DD-PBE0 on HSE06 geometries predicts that a boron-on-gallium substitution paired with an aluminum-on-gallium substitution (B_Ga–Al_Ga) in alpha-GaN (charge +1, spin 1/2, about Cs symmetry, nucleus: Ga with 4 N at 1.93 to 1.95 Å, 1.94 Å from the atom with the most spin, mean of 2 alike) (remark: the isotropic part lacks core polarization) has an isotropic ⁶⁹Ga hyperfine coupling a of -93.7 MHz and an axial ⁶⁹Ga hyperfine coupling b (A∥ = a + 2b) of 0.79 MHz.